hydroxylated (0001) surface of wurtzite ZnO with 5.6 bridging OH groups per nm², surface Zn atom (bonded to 3 O, and to P of the adsorbate; 1.4 Å below the adsorbate-free surface's top heavy atom) beside intact adsorbed PH3, adsorption density 0.92 nm⁻² by r²SCAN+rVV10 (remark: the slab has an unscreened polarization field; a bond of the surface opens) → shortest bond length Zn-O 1.93 Å, longest bond length Zn-O 1.94 Å, bond length Zn-P (to the adsorbate) 2.44 Å